formula  symmetry  theory  volume per atom [Å³ per atom]
CdHgSTe  R3m  DFT (PBE)  31.4